Computed values

Within r2SCAN-D4//ωB97X-D3(BJ), the gas-phase dissociative electron attachment e⁻ + InHEt2 → InEt2 + H⁻ (remark: not checked against measurements) is found to have a reaction threshold energy from thermochemistry at 0 K of 2.16 eV.
Within r2SCAN+rVV10, one Kr atom in fluorinated silicate glass (SiOF) containing 7 at.% F (Si$_{36}$F$_{8}$O$_{68}$ cell) (static structure, most stable location in one simulation box, center-to-nearest-atom distance in undisturbed glass: 3.3 Å, shortest contact: Kr···F 3.32 Å) (remark: the glass is a bond-switching model) is found to have a maximum guest harmonic frequency in the frozen-host approximation of 50 1/cm, a 2nd largest harmonic wavenumber of the guest species with the host immobilized of 40 1/cm and a 3rd highest harmonic frequency from the guest-only partial Hessian of 30 1/cm.
Si-C cleavage by HF(aq) in Si(OH)$_{3}$-CH$_{2}$SiH$_{3}$ (cluster model for SiC or SiCO) (no further explicit waters, etchant at 1 mol/L, associative path) was studied in ωB97M-V/SMD//B3LYP-D4 (remark: this method missed its lab check), where its ΔE‡_elec(gas) contribution to ΔG‡ (25 °C) equals 113.6 kJ/mol, its implicit solvation contribution to the free energy barrier at 25 °C equals 4.3 kJ/mol, its ZPE contribution to ΔG‡ at 25 °C equals 3.4 kJ/mol, its ΔH$_{therm}$ contribution to ΔG‡(25 °C) equals -5.4 kJ/mol and its ΔG‡ − ΔH‡ at 25 °C (entropic term, −TΔS‡) equals 40.3 kJ/mol.
Within LAK on r2SCAN+rVV10 geometries, 2H-WS2 (P63/mmc) with Ta on 3.12% of the W sites (5.7×10²⁰ cm⁻³) (bulk layered crystal, periodic array of neutral dopants, at the undoped r2SCAN+rVV10 lattice, no spin-orbit coupling) (remark: not checked against measurements) is found to have an E$_{V}$ − E$_{F}$ (undoped host with the same number of holes in jellium) of 0.368 eV.
the gas-phase dissociation Fe(C2Me2)(CO)3⁻ → Fe(C2Me2)(CO)2⁻ + CO (C2Me2: 2-butyne) was studied in ωB97M-V//ωB97X-D3(BJ) (remark: not checked against measurements; the double hybrid and the other functionals disagree; spin-contaminated), where its fragmentation energy at 0 K equals 1.13 eV.
a free-standing TiO$_{2}$(101) thin film (rutile, P42/mnm, 6 cation layers) (clean film held at -2% biaxial lattice strain) was studied in r2SCAN+rVV10 (remark: not checked against measurements; the k-mesh can miss a band edge), where its average ionization potential of the two surfaces equals 7.07 eV, its average electron affinity (EA) of the top and bottom surfaces equals 4.62 eV and its calculated energy band gap (counting any surface states) equals 2.44 eV.
The etch step *HfCl + HCl(g) → *HfCl-Cl + H (on 1 O) (HCl splitting its H-Cl bond; once the site has reacted with 1 HCl) on adsorbate-free m-HfO$_{2}$(001) (A = 1.06 nm² per surface cell) was studied in HSE06-D3(BJ)//r2SCAN+rVV10 (remark: not checked against measurements; the surface is metastable, as it has a lower form), where its activation barrier relative to the adsorbed state equals 0.09 eV, its transition-state energy relative to the separated reactants equals -0.21 eV, its E$_{a}$,rev equals 0.91 eV and its overall energy barrier (largest energy rise from any state to any later state) equals 0.09 eV.
substitutional defect O_Te in an unsupported 2H-MoTe$_{2}$ sheet one monolayer thick was studied in dielectric-dependent range-separated hybrid r2SCAN, where its q at E$_{F}$ = E$_{VBM}$ + E$_{g}$/2 equals 0.00 e, its highest stable charge state equals 0.00 e and its stable charge state, min. equals -1 e.